DFT results

When SrAg₂Sn₂Te₄ (space group #166) is calculated with DFT-HSE06, the computed smallest direct gap is 1.31 eV.
We ran DFT-HSE06 on LaSb₅O₁₂ (space group #166) and found that its computed smallest direct gap is 4.95 eV.
When Cs₂SO₄ (cesium sulfate) (space group #70) is calculated with DFT-HSE06, the computed smallest direct gap is 6.39 eV.
We ran DFT-HSE06 on Mg2PbP2 (space group P-3m1) and found that its computed smallest direct gap is 1.20 eV.
When CsY(TeO3)2 (space group P-3) is calculated with DFT-HSE06, the computed smallest direct gap is 4.87 eV.
We ran DFT-HSE06 on K₂PbH₂S₃ (space group #1) and found that its computed smallest direct gap is 3.02 eV.
When GdCoOsH₆ (space group #160) is calculated with DFT-r2SCAN, the computed smallest direct gap is 1.41 eV.
When KZnVO₄ (space group #82) is calculated with DFT-HSE06, the computed smallest direct gap is 5.33 eV.
We ran DFT-HSE06 on Al₂SeS₄ (space group #87) and found that its computed smallest direct gap is 3.29 eV.
When In₂(CN₂)₃ (space group #167) is calculated with DFT-HSE06, the computed smallest direct gap is 3.37 eV.
When SbOBr (antimony oxybromide) (space group #62) is calculated with DFT-HSE06, the computed smallest direct gap is 3.34 eV.
We ran DFT-HSE06 on ZnB₂Se₄ (space group #82) and found that its computed smallest direct gap is 3.26 eV.
We ran DFT-r2SCAN on Ca3CoGaO6 (space group R-3c) and found that its computed smallest direct gap is 2.62 eV.
We ran DFT-r2SCAN on NaP (sodium monophosphide) (space group #19) and found that its computed smallest direct gap is 1.22 eV.
We ran DFT-HSE06 on SnAs2O6 (space group P-31m) and found that its computed smallest direct gap is 3.36 eV, its crystallographic density D_x is 5.43 g/cm^3 and its ΔE vs. competing phases is 163 meV per atom.
We ran DFT-HSE06 on Al₅SbAs₄ (space group #44) and found that its computed smallest direct gap is 1.48 eV and its computed E_gap with SO coupling is 1.45 eV.
When BaMg₂N₂ (space group #164) is calculated with DFT-HSE06, the computed smallest direct gap is 2.29 eV.
We ran DFT-HSE06 on Sr₃UO₆ (tristrontium uranate) (space group #14) and found that its computed smallest direct gap is 4.17 eV.
When Ca₂CuPI₂ (space group #194) is calculated with r²SCAN+rVV10, the computed smallest direct gap is 1.78 eV.
We ran DFT-r2SCAN on beta-uranyl sulfate and found that its computed smallest direct gap is 2.42 eV.
When AuAlSe₂ (space group #166) is calculated with r²SCAN+rVV10, the computed smallest direct gap is 2.02 eV.
When HgTiO3 (space group R-3c) is calculated with DFT-HSE06, the computed smallest direct gap is 2.79 eV.
We ran DFT-HSE06 on BaAg₂GeS₄ (space group #121) and found that its computed smallest direct gap is 2.09 eV.
When Sb(SO₄)Cl (space group #9) is calculated with DFT-r2SCAN, the computed smallest direct gap is 4.60 eV.
We ran DFT-HSE06 on Ba₂TaSbO₆ (space group #146) and found that its computed smallest direct gap is 4.08 eV, its crystallographic density D_x is 6.80 g/cm^3 and its ΔE vs. competing phases is 116 meV per atom.
We ran DFT-HSE06 on Na₃SbO₄ (sodium orthoantimonate) (space group #13) and found that its computed smallest direct gap is 4.15 eV.
We ran DFT-HSE06 on KSnCl₃ (potassium trichlorostannate) (space group #161) and found that its computed smallest direct gap is 4.19 eV.
When NaLiTl₂S₄ (space group #119) is calculated with DFT-r2SCAN, the computed smallest direct gap is 1.47 eV.
We ran DFT-HSE06 on SiH₂ (space group #62) and found that its computed smallest direct gap is 3.89 eV.
We ran DFT-HSE06 on Rb₂PdO₂ (space group #71) and found that its computed smallest direct gap is 3.24 eV.
When β-gallium oxide is calculated with DFT-HSE06, the computed smallest direct gap is 4.17 eV, the crystallographic density D_x is 5.91 g/cm^3 and the ΔE vs. competing phases is -320 meV per atom. As measured, it has a smallest direct gap of 4.9 eV (β, ARPES) and a density of 5.88 g/cm³ (beta).
When MgGa₂Br₈ (space group #2) is calculated with DFT-HSE06, the computed smallest direct gap is 4.35 eV.